crystal  space group  system  method  remark  formation energy [eV per atom]  measured
Mo4TiSe8Te2  No. 156  -  LAK  doubtful: it includes the strain energy of another functional's geometry  -0.46  -
CaAgAuSiTe3Se  No. 1  -  DFT (PBEsol)  -  -0.44  -
ScHfSb  No. 129  -  PET-OMAD-S (machine-learned potential)  -  -0.73  -
Y2Fe3RuGe4  C222  -  DFT (r2SCAN)  doubtful: it includes the strain energy of another functional's geometry  -0.44  -
NbZrCoSi2  No. 12  -  PET-OMat-S (machine-learned potential)  -  -0.79  -
Mn3Pt4Cu  No. 123  -  DFT (PBEsol)  not the ground state  -0.22  -
TiNbCu8  No. 83  -  DFT (PBEsol)  -  0.01  -
Mn2Pd4InPb  R-3m  -  DFT (r2SCAN)  -  -0.45  -
theta-Al2Cu  -  -  DFT (PBEsol)  -  -0.18  formation enthalpy = -40.2 kJ/mol (θ)
LuInCl6  No. 15  -  r2SCAN+D3(BJ)  -  -2.01  -
Cu4Pb2SeSTe4  No. 8  -  MS-B86bl  doubtful: it includes the strain energy of another functional's geometry  -0.10  -
TlSe-type InGaSe2  -  initialized in the I4cm phase  DFT (r2SCAN)  -  -0.63  -
TaWNb2S8  No. 156  -  DFT (r2SCAN)  doubtful: it includes the strain energy of another functional's geometry  -1.13  -
Pb4Mg2Se5Te  No. 164  -  vdW-DF3-opt2  -  -0.72  -
ZrVMo2N4  No. 156  -  RPA@r2SCAN  -  -0.78  -
RbTlAu2I4  No. 23  -  DFT (PBEsol)  -  -0.67  -